Cu₄Zn₃ in I4/mmm, #139, V_Cu⁰ (next to 8 Cu and 6 Zn), 35-atom simulation cell; PBEsol; density of states within about 0.4 eV of the Fermi level 0.282 states/eV per atom
ZrVPt6 in P4/mmm, neutral Pt vacancy (next to 8 Pt, 2 V and 2 Zr), 32-atom cell; TASK; density of states within about 0.4 eV of the Fermi level 0.684 states/eV per atom; spin polarisation near the Fermi level 59.20 %; net spin moment of the cell 6.55 μB; largest spin moment on one atom 2.165 μB
Rh₈Pt₃ in C2/m, #12; HSEsol; density of states within about 0.4 eV of the Fermi level 1.044 states/eV per atom
fluorite-type AmO₂, P_O, 1 in every 16 substituted; MS-PBEl (remark: doubtful); density of states within about 0.4 eV of the Fermi level 0.851 states/eV per atom; spin polarisation near the Fermi level 99.65 %
TaAl₇ in Fm3̄m, #225; WC; density of states within about 0.4 eV of the Fermi level 0.611 states/eV per atom
ScPt3Ga3 in R-3; HISS; density of states within about 0.4 eV of the Fermi level 0.211 states/eV per atom
Zr6C3N2 in C2/m, neutral N vacancy, 33-atom cell; HSE06; density of states within about 0.4 eV of the Fermi level 0.250 states/eV per atom
MgLa₂Y in C2/m, #12; LDA; density of states within about 0.4 eV of the Fermi level 1.199 states/eV per atom
Ca₂Zn₃Ga₄Sn in P4̄m2, #115; HSE12s; density of states within about 0.4 eV of the Fermi level 0.203 states/eV per atom
Hf2RhAu3 in P4mm, Sc substituting for Hf (next to 6 Au and 4 Rh), 1 in 8; r²SCAN+rVV10; density of states within about 0.4 eV of the Fermi level 0.403 states/eV per atom
Hf₂Zr₂S₇Te in Pm, #6, Cl_S (site 3 of 7), 1 in every 14 substituted; rVV10; density of states within about 0.4 eV of the Fermi level 0.297 states/eV per atom
Ir7Al in Fm-3m; PBEsol+SOC; density of states within about 0.4 eV of the Fermi level 0.829 states/eV per atom